With LDA, we obtain for Bi2Te3-type In2Te3 (R-3m) an average DOS within approximately ±0.4 eV of the Fermi level of 0.393 states/eV per atom.

Calculations on monoclinic K$_{3}$Ba$_{6}$Bi$_{2}$SbO$_{3}$ (C2/m, No. 12) with r2SCAN yield a directional harmonic mean hole mass ⟨1/m$_{h}$*⟩⁻¹ of 0.204 mₑ and an enthalpy of mixing ΔH$_{mix}$ from the P4/mmm end members KBa$_{2}$BiO and KBa$_{2}$SbO of 0.281 meV/atom.

Calculations on Y substituting for Mn in MnCo2Ge (Fm-3m) (1 in 8) with PBEsol (remark: doubtful: two programs disagree under PBEsol) yield a ΔE$_{sub}$ of 0.7 eV.

With PET-OMAD-S (machine-learned potential), we obtain for rhombohedral Ge$_{13}$Si (R3, No. 146) a formation enthalpy of 0.0 eV atom⁻¹.

With PBEsol, we obtain for chalcopyrite copper gallium ditelluride a median energy of optical excitations of 2.814 eV.

Calculations on monoclinic ordered KIn$_{0.5}$Ga$_{0.5}$S$_{2}$ (Pc, No. 7) with PBEsol yield a directional harmonic mean hole mass ⟨1/m$_{h}$*⟩⁻¹ of 1.035 mₑ and an enthalpy of mixing ΔH$_{mix}$ from the Pna21 end members KInS$_{2}$ and KGaS$_{2}$ of 0.930 meV/atom.

With HSE06, we obtain for a (10-10) film of Ag5Al (about 9 Å thick ({11-20} on the underlying hexagonal axes), with Li for the outermost Ag) a WF of 2.9 eV.

Calculations on the (100) surface of monoclinic YFeF$_{6}$ (C2/m, No. 12) (t$_{film}$ = 5.2 Å) with SevenNet-0 (machine-learned potential) yield a surface formation energy of 0.7 J m-2.

With PBEsol, we obtain for the (010) surface of monoclinic In$_{2}$MnZr$_{2}$Se$_{6}$ (C2/m, No. 12) (t$_{film}$ = 11.3 Å) an ionization energy of 4.9 eV.

Calculations on the (001) surface of Ag3Al (C2/c) (4.7 Å film) with HSEsol yield a calculated band-gap energy of 0.0 eV.

Calculations on a neutral Ga$_{\mathrm{i}}$ center in trigonal GaBNP (P3m1, No. 156) (36-atom supercell) with r2SCAN yield a maximum displacement of a host atom from its unrelaxed position of 0.181 Å.

Calculations on a 2D slab of monoclinic HfSeTe (Cm, No. 8) (1 ML) with r2SCAN yield a conduction band minimum below the vacuum level of 4.8 eV.

Calculations on the (10$\bar{1}$0) surface of trigonal AuNiBi$_{2}$ (P$\bar{3}$m1, No. 164) (t$_{film}$ = 15.0 Å) with PBEsol yield a WF of 4.2 eV.

Calculations on rhombohedral Cr$_{4}$GeSe$_{8}$ (R$\bar{3}$m, No. 166) with r2SCAN yield a unit-cell edge length a of 7.183 Å and a lattice parameter c of 19.19 Å.

Calculations on a 2D slab of rhombohedral Y$_{2}$GeCl$_{2}$ (R$\bar{3}$m, No. 166) (N = 3 layers) with r²SCAN+D3(BJ) yield a cleavage energy of 0.2 J m-2.

Calculations on monoclinic Ag$_{4}$GaSn (C2/m, No. 12) with HSE06 yield an average DOS within approximately ±0.4 eV of the Fermi level of 0.259 states/eV per atom.

Calculations on Sn substituting for Bi (site 1 of 2) in Bi2InSb3Te9 (P3m1) (1 in 6) with r²SCAN+D3(BJ) yield a ΔE$_{sub}$ of 0.3 eV.

With HSE06, we obtain for As substituting for N (next to 3 Ca, 2 Hf and 1 Zr) in Ca3HfZr2N6 (C2/m) (1 in 18) a calculated maximum bandgap in the neighbourhood of the Fermi energy of 1.047 eV and a calculated gap between the highest occupied and lowest unoccupied levels of 1.047 eV.

Calculations on Sb substituting for Po in Fr5CuO2Po (P4/mmm) (1 in 4) with r2SCAN yield a unit-cell edge length a of 6.143 Å, a lattice parameter c of 9.764 Å, an average of the 12 shortest interatomic distances from the doping site of 4.138 Å and a volume change per atom of 0.260 %.

Calculations on a Fe$_{\mathrm{Mo}}$ center (site 1 of 3) in trigonal Mo$_{3}$VS$_{3}$Se$_{5}$ (P3m1, No. 156) (substituted fraction x = 1/9) with r²SCAN+rVV10 yield a unit-cell edge length a of 3.262 Å, a lattice parameter c of 25.30 Å, an average of the 6 shortest interatomic distances from the doping site of 2.396 Å and a volume change per atom of -0.557 %.

Calculations on the (100) surface of Ni8Cu3 (C2/m) (3.8 Å film) with PBEsol yield a calculated band-gap energy of 0.0 eV.

With r²SCAN+SOC, we obtain for monoclinic ordered Zr$_{0.5}$Ti$_{0.5}$Te$_{2}$ (P2/m, No. 10) an average DOS within approximately ±0.4 eV of the Fermi level of 0.403 states/eV per atom.

Calculations on monoclinic AgCd$_{2}$GaS$_{2}$Se$_{2}$ (Pm, No. 6) with HSE06 yield a calculated gap between the highest occupied and lowest unoccupied levels of 0.167 eV.

With PET-OMat-S (machine-learned potential), we obtain for the (001) surface of FePdSb4 (P21/c) (12.8 Å film) a surface formation energy of 0.3 J m-2.